Formula, Case, Theory, Remark, ΔE_rxn (species adsorbed separately) [eV]
the reaction RhO(cod)* → RhO* + cod* on Rh(100), "cod: 1,5-cyclooctadiene", rev-vdW-DF2, this method puts whole depositions too far uphill, 0.45